Computed values

| crystal | system | method | remark | thermochemical threshold at 0 K [eV] |
|---|---|---|---|---|
| gas-phase ion-pair formation e⁻ + MnMe(CO) → Mn(CO)⁺ + CH3⁻ + e⁻ | - | r2SCAN-D4//ωB97X-D3(BJ) | not checked against measurements; a structure keeps a stray imaginary mode | 9.36 |
| the gas-phase dissociative electron attachment e⁻ + LaCl3(PH3) → LaCl2(PH3)⁻ + Cl | - | r2SCAN-D4//ωB97X-D3(BJ) | not checked against measurements; a ground state's spin is unsure | 4.23 |
| gas-phase dissociative ionization e⁻ + GeMeF2 → GeF2⁺ + CH3 + 2 e⁻ | - | r2SCAN-D4//ωB97X-D3(BJ) | not checked against measurements | 12.39 |
| gas-phase dissociative ionization e⁻ + Mo(dmae) → Mo + dmae⁺ (rearranged) + 2 e⁻ | dmae: 2-dimethylaminoethoxo | r2SCAN-D4//ωB97X-D3(BJ) | not checked against measurements | 8.22 |